Within vdW-DF-cx, a (10-10)-oriented surface of TaSiC2 (P6_3mc) (13.9-Å-thick slab) (remark: doubtful: it includes the strain energy of another functional's geometry) is found to have a surface energy of 1.97 J/m².
A (100)-oriented surface of NiZnAs2Te2 (Pmn2_1) (4.3-Å-thick slab) was studied in PBE, where its surface energy equals 0.26 J/m².
Within LDA, a (11-20)-oriented surface of rhombohedral NaNbO3 (R3c) (5.4-Å-thick slab) is found to have a surface energy of 0.99 J/m².
Within EAM (force field), a (001)-oriented surface of Mo2Fe (Fmmm) (19.3-Å-thick slab) is found to have a surface energy of 2.41 J/m².
Within rigid-ion Morse (force field), the (11-20) surface of Mg2ZnO3 (P-3m1) (6.0 Å film) is found to have a surface energy of 1.97 J/m².
Within PET-MAD-S 1.6 (machine-learned potential), a (11-20)-oriented surface of rhombohedral Sb (19.5-Å-thick slab) is found to have a surface energy of 0.59 J/m².
Within PBE, a (010)-oriented surface of RuMnO4 (Cmmm) (6.4-Å-thick slab) (remark: doubtful) is found to have a surface energy of 0.67 J/m².
Within MACE-MPA-0 (machine-learned potential), a (110)-oriented surface of Mg3ZnO4 (P4/mmm) (4.3-Å-thick slab) is found to have a surface energy of 0.70 J/m².
Within PBE, a (11-20)-oriented surface of GaAl2AsSb2 (P3m1) (8.6-Å-thick slab) is found to have a surface energy of 0.49 J/m².
The (100) surface of HfNiSi2 (Pmn21) (7.7 Å film) was studied in PBE (remark: doubtful: it includes the strain energy of another functional's geometry), where its surface energy equals 1.30 J/m².
A (010)-oriented surface of Nb2TiC3 (Immm) (6.7-Å-thick slab) was studied in PBE, where its surface energy equals 1.44 J/m².
Within SevenNet-l3i5 (machine-learned potential), a (100)-oriented surface of Ga3Al2P4As (Imm2) (7.9-Å-thick slab) is found to have a surface energy of 0.76 J/m².